* AgSbS$_2$ in R$\bar{3}$m: a search for other structures (r2SCAN, from learned potentials' guesses) energy above this phase of the most stable alternative polymorph from a structure search -37 meV per atom
* rubidium lithium sulfide (RbLiS) in P4/nmm: a search for other structures (r2SCAN, from learned potentials' guesses) energy above this phase of the most stable alternative polymorph from a structure search 24 meV per atom
* intermetallic ThZr$_3$Pt$_4$ in Pmm2: a search for other structures (r2SCAN, from learned potentials' guesses) energy above this phase of the most stable alternative polymorph from a structure search -15 meV per atom